When substitutional lithium on the gallium site in Ir-Pd-Cu-Ga compound IrPdCuGa (space group F$\bar{4}$3m, No. 216) (on 1 of 8 sublattice sites) is calculated with r2SCAN, the DOS within ~0.4 eV of E$_{F}$ is 0.527 states/eV per atom.
When ZrGa2-type TiAl$_{2}$ is calculated with r2SCAN+D3(BJ), the DOS within ~0.4 eV of E$_{F}$ is 0.447 states/eV per atom.
When TiNbSi$_{2}$As$_{2}$ (space group P4mm, No. 99) is calculated with HSE06, the DOS within ~0.4 eV of E$_{F}$ is 0.239 states/eV per atom.
We ran HSE06 on substitutional cadmium on the aluminum site (10-fold site) in La-Al compound LaAl (space group Cmcm, No. 63) (on 1 of 16 sublattice sites) and found that its DOS within ~0.4 eV of E$_{F}$ is 0.480 states/eV per atom.
When Zr substituting for Sc in rock-salt ScSe (space group Fm-3m) (1 in 16) is calculated with HSE06, the DOS within ~0.4 eV of E$_{F}$ is 0.507 states/eV per atom.
When the Ni-Cu-Bi compound Ni$_{2}$CuBi$_{4}$ (space group P2$_{1}$/m, No. 11) is calculated with r2SCAN (remark: doubtful: the cells may differ in a second way, such as a distortion that only some of them made, so their differences needn't come from the stated change), the DOS within ~0.4 eV of E$_{F}$ is 0.355 states/eV per atom.
We ran LDA on the Ru-Co compound Ru$_{5}$Co (space group R32, No. 155) and found that its DOS within ~0.4 eV of E$_{F}$ is 0.969 states/eV per atom.
When the Pt-Pd-Au compound Pt$_{2}$PdAu$_{9}$ (space group P4/mmm, No. 123) is calculated with r2SCAN+SOC, the DOS within ~0.4 eV of E$_{F}$ is 0.414 states/eV per atom.
When a neutral missing fluorine atom (site 3 of 3) in palladium fluoride (PdF$_{5}$) (space group C2/c, No. 15) (36 atoms/cell) is calculated with rVV10, the DOS within ~0.4 eV of E$_{F}$ is 0.914 states/eV per atom.
We ran WC on the Co-Ni-Ag-Al compound Co$_{2}$NiAgAl$_{4}$ (space group C2/m, No. 12) and found that its DOS within ~0.4 eV of E$_{F}$ is 0.481 states/eV per atom.
We ran r2SCAN on titanium aluminum chloride (TiAlCl$_{6}$) (space group R$\bar{3}$, No. 148) and found that its DOS within ~0.4 eV of E$_{F}$ is 0.341 states/eV per atom, its spin polarization around the Fermi energy is 99.99 % and its maximum local spin moment is 0.880 Bohr magnetons.
We ran SOGGA on a neutral missing cobalt atom (next to 10 Co and 2 Ti) in Ti-Co compound TiCo$_{8}$ (space group I4/mmm, No. 139) (27 atoms/cell) (remark: doubtful) and found that its DOS within ~0.4 eV of E$_{F}$ is 1.177 states/eV per atom, its spin polarization around the Fermi energy is -61.06 %, its net spin magnetic moment per cell is 31.71 Bohr magnetons and its maximum local spin moment is 1.580 Bohr magnetons.
When a neutral missing nitrogen atom (next to 3 Mo, 1 Ta and 2 W) in tantalum tungsten molybdenum nitride (TaWMo$_{2}$N$_{4}$) (space group C2, No. 5) (24 atoms/cell) is calculated with r2SCAN+SOC, the DOS within ~0.4 eV of E$_{F}$ is 0.376 states/eV per atom.
When a neutral La vacancy (next to 2 Sb and 4 Se) in La2SbSe (space group P4/mmm) (32-atom cell) is calculated with PBEsol, the DOS within ~0.4 eV of E$_{F}$ is 0.374 states/eV per atom.
We ran r2SCAN on neutral hydrogen in an interstitial position in Mg-Hf-Ni compound Mg$_{3}$HfNi$_{4}$ (space group P4/mmm, No. 123) (32 atoms/cell) and found that its DOS within ~0.4 eV of E$_{F}$ is 0.552 states/eV per atom.
When neutral antisite lanthanum on the indium sublattice in lanthanum indium oxide (La$_{6}$In$_{2}$O) (space group Fm$\bar{3}$m, No. 225) (36 atoms/cell) is calculated with PBEsol, the DOS within ~0.4 eV of E$_{F}$ is 1.232 states/eV per atom.
We ran PBEsol on CrB-type manganese monoboride and found that its DOS within ~0.4 eV of E$_{F}$ is 0.674 states/eV per atom, its spin polarization around the Fermi energy is 26.02 % and its maximum local spin moment is 1.648 Bohr magnetons.
When Mo substituting for Nb (3-fold site) in HfNb2WC3 (space group R3m) (1 in 14) is calculated with rev-vdW-DF2, the DOS within ~0.4 eV of E$_{F}$ is 0.344 states/eV per atom.
We ran HSEsol on the Mn-Au compound MnAu$_{7}$ (space group I4/mmm, No. 139) and found that its DOS within ~0.4 eV of E$_{F}$ is 0.264 states/eV per atom and its maximum local spin moment is 4.615 Bohr magnetons.
We ran rev-vdW-DF2 on neutral carbon in an interstitial position in Zr-Co-Cu compound Zr$_{3}$Co$_{2}$Cu$_{3}$ (space group P31m, No. 157) (24 atoms/cell) and found that its DOS within ~0.4 eV of E$_{F}$ is 0.733 states/eV per atom.
When the Np-Ta-Rh compound Np$_{2}$TaRh$_{9}$ (space group P$\bar{3}$m1, No. 164) is calculated with r2SCAN, the DOS within ~0.4 eV of E$_{F}$ is 1.059 states/eV per atom, the spin polarization around the Fermi energy is 30.79 % and the maximum local spin moment is 2.732 Bohr magnetons.
When a neutral missing palladium atom (site 2 of 5) in Hf-Pd-Ag compound HfPd$_{14}$Ag (space group P4/mmm, No. 123) (32 atoms/cell) is calculated with r2SCAN+SOC, the DOS within ~0.4 eV of E$_{F}$ is 1.027 states/eV per atom.
When zirconium titanium vanadium nitride (ZrTi$_{6}$VN$_{4}$) (space group Amm2, No. 38) is calculated with MS2, the DOS within ~0.4 eV of E$_{F}$ is 0.529 states/eV per atom.
When the Zr-Ga-Bi compound Zr$_{10}$Ga$_{3}$Bi$_{3}$ (space group P$\bar{6}$2m, No. 189) is calculated with PBEsol, the DOS within ~0.4 eV of E$_{F}$ is 0.654 states/eV per atom.
We ran r2SCAN+rVV10 on a neutral missing rhodium atom in vanadium rhodium antimonide (VRhSb) (space group F$\bar{4}$3m, No. 216) (24 atoms/cell) and found that its DOS within ~0.4 eV of E$_{F}$ is 0.484 states/eV per atom, its spin polarization around the Fermi energy is 57.06 %, its net spin magnetic moment per cell is 8.995 Bohr magnetons and its maximum local spin moment is 2.352 Bohr magnetons.
We ran BEEF-vdW on Ti5Ni3 (space group P4/mmm) and found that its DOS within ~0.4 eV of E$_{F}$ is 1.103 states/eV per atom.
We ran PBEsol on substitutional lithium on the silicon site in hafnium silicide (Hf$_{3}$Si$_{2}$) (space group P4/mbm, No. 127) (on 1 of 12 sublattice sites) and found that its DOS within ~0.4 eV of E$_{F}$ is 0.708 states/eV per atom.
When a neutral missing palladium atom (site 1 of 3) in calcium palladium gold silicide (Ca$_{2}$Pd$_{3}$AuSi$_{4}$) (space group P$\bar{4}$m2, No. 115) (40 atoms/cell) is calculated with r2SCAN+SOC, the DOS within ~0.4 eV of E$_{F}$ is 0.440 states/eV per atom.
When Mn substituting for Co in IrCo2Ni (space group P4/mmm) (25% Mn) is calculated with LDA, the DOS within ~0.4 eV of E$_{F}$ is 1.473 states/eV per atom, the spin polarization around the Fermi energy is -1.74 %, the net spin magnetic moment per cell is 7.781 Bohr magnetons and the maximum local spin moment is 2.402 Bohr magnetons.
We ran PBEsol on Zr$_{6}$C$_{2}$N (space group P4$_{2}$/mnm, No. 136) and found that its DOS within ~0.4 eV of E$_{F}$ is 0.633 states/eV per atom, its Voigt–Reuss–Hill shear modulus is 90.42 GPa, its modulus of elasticity (Hill average) is 230.8 GPa, its elastic stiffness constant C$_{11}$ is 255.7 GPa, its elastic stiffness constant C$_{12}$ is 156.8 GPa and its elastic stiffness constant C$_{13}$ is 100.9 GPa.
We ran r2SCAN on a neutral missing gallium atom (3-fold site) in La-Pd-Ga compound LaPdGa$_{5}$ (space group P4/mmm, No. 123) (28 atoms/cell) and found that its DOS within ~0.4 eV of E$_{F}$ is 0.367 states/eV per atom.
We ran HSE06 on NaSr2Ta3O9 (space group P-3m1) and found that its DOS within ~0.4 eV of E$_{F}$ is 0.167 states/eV per atom.